Computed values

Calculations on BaHgBiH (P4/nmm, no. 129) with PBEsol yield an elastic modulus C33 of 49.84 GPa, an elastic modulus C44 of 20.90 GPa, a Poisson's ratio (Hill) of 0.277, a speed of sound (longitudinal, polycrystalline) of 2.659 km/s, a polycrystalline transverse sound velocity of 1.478 km/s and a Debye temperature from elastic constants of 168.2 K.